DFT results

Within HSE06 on r²SCAN geometries, an O atom (bonded to 1 In, 1 Ga and 1 Zn; 2.93 Å from the defect) at an O vacancy (charge 0; the missing O was bonded to 1 In, 2 Ga and 1 Zn; nearest metals In at 1.6 Å, Zn at 2.0 Å, Ga at 2.3 Å, Ga at 2.5 Å and Ga at 2.8 Å) in amorphous form of InGaZnO4 (remark: such values missed their lab check; a learned potential made the glass) is found to have a quadrupole coupling C_Q of ¹⁷O of 4.86 MHz.